{"formula": "ordered Ta0.75Nb0.25C", "sg": "#65", "xc": "DFT-r2SCAN", "cell volume per atom [Å³ per atom]": 11}
{"formula": "K2NiP2", "sg": "#63", "xc": "r2SCAN+rVV10", "magnetic moment [μ_B/atom]": 0.0}
{"formula": "KGa3Al2SnP6", "sg": "#156", "xc": "DFT-HSE06", "calculated band-gap energy [eV]": 0.9}
{"formula": "Y4CoSc3W4O24", "sg": "Cc", "case": "(010) surface, no spin", "xc": "r2SCAN+rVV10", "E_surf [J/m2]": 1.8}
{"formula": "MnAlSi", "sg": "#15", "xc": "r2SCAN+rVV10", "magnetic moment [μ_B/atom]": 0.0}
{"formula": "CoIrAl6", "sg": "P-6m2", "xc": "DFT-r2SCAN", "formation enthalpy [eV per atom]": -0.5}
{"formula": "4H-aluminum nitride", "sg": "#186", "case": "temperature: 300", "xc": "DFT-r2SCAN", "maximum directional lattice thermal conductivity at room temperature from the Boltzmann transport equation with r2SCAN [W/m·K]": 256.85, "direction-averaged phonon thermal conductivity of the isotopically pure crystal at room temperature from the Boltzmann transport equation with r2SCAN [W/m·K]": 240.68, "four-phonon contribution to the total scattering rate of heat-carrying phonons at room temperature (BTE, r2SCAN) [%]": 2.0, "phonon mean free path at which the normalized cumulative κL reaches 0.5 (BTE with r2SCAN, T = 300 K) [nm]": 183.2, "r2SCAN-BTE κl ∥ a at room temperature [W/m·K]": 256.85, "b-axis κl at room temperature obtained by solving the BTE with the r²SCAN functional [W/m·K]": 256.85, "experiment": "AlN (wurtzite, P63mc): thermal conductivity 180 W/(m K) (ceramic)"}
{"formula": "Ca2FeOsO6", "sg": "#14", "xc": "r2SCAN+U", "density ρ [g/cc]": 6.11}
{"formula": "TbCuO3", "sg": "#62", "xc": "r2SCAN+U", "cell volume per atom [Å³ per atom]": 11}
{"formula": "Rb2PtSe2", "sg": "Immm", "xc": "DFT-HSE06", "calculated Eg^dir [eV]": 2.68}
{"formula": "Ta3W2B", "sg": "Cmcm", "xc": "DFT-r2SCAN", "cell volume per atom [Å³ per atom]": 15}
{"formula": "luzonite-type In0.25Ga0.75N", "xc": "an optimally tuned hybrid (PBE-based)", "optimally tuned short-range exact-exchange fraction [%]": 19.1, "spatial spread of the Wannier orbital on which the hybrid functional is tuned [Å²]": 2.02}
{"formula": "Li3Ti4Ni4In3Sn", "sg": "#160", "xc": "r2SCAN+rVV10", "elastic shear modulus [GPa]": 74, "Young's modulus [GPa]": 185}
{"formula": "Sc4Zr5", "sg": "#166", "case": "(10-11) face", "xc": "DFT-r2SCAN", "vacuum work function [eV]": 3.6}
{"formula": "Zr2O", "sg": "#74", "xc": "DFT-r2SCAN", "magnetic moment [μ_B/atom]": 0.0}
{"formula": "Cs2NaGaOS2", "sg": "P21/c", "case": "temperature: 300", "xc": "Boltzmann equation in PET-MAD, on a structure that the potential relaxed and DFT didn't", "average κL at room temperature (MLIP, BTE) [W/m·K]": 0.44, "κph at room temperature along the most thermally conductive direction, from the BTE using a machine learning potential (MLP) [W/m·K]": 0.55, "smallest eigenvalue of κ_lat (ML potential, phonon BTE, T = 300 K) [W/m·K]": 0.31, "ratio of largest to smallest principal lattice thermal conductivity at room temperature from the phonon Boltzmann equation with a machine-learnt potential": 1.79, "mean lattice contribution to the thermal conductivity at room temperature with all elements monoisotopic (Boltzmann equation, machine-learnt potential) [W/m·K]": 0.44, "mean frequency-normalised phonon linewidth at room temperature from MLIP-based Boltzmann transport [%]": 5.57}
{"formula": "MgNiO2", "sg": "#131", "case": "(201) face", "xc": "r2SCAN+U", "E_surf [J/m2]": 1.5}
{"formula": "Tl2CuCdScTe4", "sg": "#8", "xc": "Boltzmann equation in r2SCAN", "average κL at room temperature (BTE, r2SCAN) [W/m·K]": 0.40, "r2SCAN BTE phonon thermal conductivity κph in the direction of poorest heat conduction at room temperature [W/m·K]": 0.26, "r2SCAN Boltzmann-transport lattice thermal conductivity anisotropy (highest/lowest direction) at room temperature": 2.23, "average phonon broadening relative to mode frequency at room temperature from the BTE with the r2SCAN functional [%]": 5.88, "r2SCAN BTE coherent share of κ_lat at room temperature [%]": 23.99}
{"formula": "AgNbO3", "sg": "Pmc21", "xc": "at 0 K, r2SCAN", "largest linear electro-optic coefficient at constant strain [pm/V]": 69.92, "maximum n³r (clamped) [pm/V]": 1040.3, "largest clamped electro-optic figure of merit n³r/ε with ε along the field [pm/V]": 11.76}
{"formula": "W2ReTc", "sg": "#225", "case": "(111) face", "xc": "DFT-PBEsol", "E_surf [J/m2]": 3.4}
{"formula": "Hg2ZnTe3", "sg": "#119", "case": "gap: HSE06, wavelength: 193, period: 100, width: 30, height: 150", "xc": "Meep, on r2SCAN with the gap of HSE06", "WGP ER (λ = 193 nm) [dB]": 24.2, "wire grid polarizer transmission (193 nm) [%]": 29}
{"formula": "silica (SiO2)", "sg": "#81", "xc": "DFT-PBEsol", "maximum longitudinal piezoelectric stress coefficient [C m⁻²]": 0.02, "maximum longitudinal piezoelectric coefficient d33 [pC/N]": 0.8, "max. piezoelectric shear coefficient d_shear [pC/N]": 2.5, "hydrostatic piezoelectric charge coefficient [pC/N]": 0.0, "max. k_t² [%]": 0.1, "largest squared coupling factor of the thickness-shear mode [%]": 0.1}
{"formula": "Zn2AsN3", "sg": "Cmc21", "xc": "DFT-r2SCAN", "density ρ [g/cc]": 5.97, "formation energy with respect to competing phases [meV atom⁻¹]": 3, "E_coh [eV per atom]": 3.46}
{"formula": "ordered InAs0.6P0.4", "sg": "#44", "xc": "r2SCAN+rVV10", "density ρ [g/cc]": 5.29, "formation energy with respect to competing phases [meV atom⁻¹]": 3, "E_coh [eV per atom]": 3.31}